At the r2SCAN level, tetragonal Nb<sub>6</sub>Ta [No. 139] ((001)-plane biaxial strain: +1.6%) shows a mean density of states in a window of roughly ±0.2 eV centred on E<sub>F</sub> of 1.500 states/eV per atom and a half-trace of the in-plane stress tensor (compression negative) of 3.431 GPa.

According to HSE06, Ni4Co2AuIn3 [Pm] (+1.5% biaxial strain in the (001) plane, other dimensions held) has a mean density of states in a window of roughly ±0.2 eV centred on E<sub>F</sub> of 0.354 states/eV per atom, a spin polarization P close to the Fermi level of -17.68 % and a largest atomic spin magnetic moment of 2.221 Bohr magnetons.

At the WC level, cubic Zn<sub>6</sub>NiMn [No. 225] (remark: not the ground state) shows a mean density of states in a window of roughly ±0.2 eV centred on E<sub>F</sub> of 0.495 states/eV per atom, a spin polarization P close to the Fermi level of -14.36 % and a largest atomic spin magnetic moment of 2.386 Bohr magnetons.

According to HSE06, monoclinic Co<sub>2</sub>Fe<sub>3</sub>Mn<sub>2</sub> [No. 8] (under +5.4% shear between [010] and [001]) has a mean density of states in a window of roughly ±0.2 eV centred on E<sub>F</sub> of 0.274 states/eV per atom, a spin polarization P close to the Fermi level of -30.57 % and a largest atomic spin magnetic moment of 3.577 Bohr magnetons.